First-principles data

When Mg7Ga5Sn (Imm2) is calculated with r2SCAN meta-GGA, the Sn-site V_zz is 5.64 ×10²¹ V/m² and the EFG asymmetry parameter η at the Sn site is 0.08.
When LaNi2Ir (R-3m) is calculated with r2SCAN meta-GGA, the ρλ along the worst axis is 43.1 ×10⁻¹⁶ Ω m².
When Zr2Zn3Sn (Fmmm) is calculated with r2SCAN meta-GGA, the Zr 4d partial density of states at the Fermi level per eV per Zr atom is 0.82, the Zn 3d partial density of states at the Fermi level per eV per Zn atom is 0.012, the Sn 5s partial density of states at the Fermi level per eV per Sn atom is 0.007 and the Sn 5p partial density of states at the Fermi level per eV per Sn atom is 0.051.
When Nb2V3Mn (P63/mmc) is calculated with r2SCAN meta-GGA, the largest on-site spin moment (sphere-integrated) is 1.35 Bohr magnetons.